{"formula": "O_i at the asymmetric 86° GB (8 -9 1 5)/(4 -3 -1 -15), hcp Ru", "case": "MLIP stability rank 1/143 (rank 1 most stable), solute coverage 0.97 atoms/nm²", "xc": "LAK + Landauer transport", "remark": "the same calculation in r2SCAN missed its lab check on pure metals' clean boundaries", "ΔγGB (specific resistance change from the clean GB) [fΩ m²]": 0.040, "area-normalized resistance [fΩ m²]": 0.862, "mean electron reflection probability for incidence from the (8 -9 1 5) grain [%]": 55.7, "mean electron reflection probability for incidence from the (4 -3 -1 -15) grain [%]": 61.5, "ballistic Landauer conductance per unit area [×10¹⁵ S/m²]": 0.6803}